First-principles data

## NiPd2Co (R3m, No. 160)
SOGGA11 results
total magnetic moment per atom: 0.76 μB per atom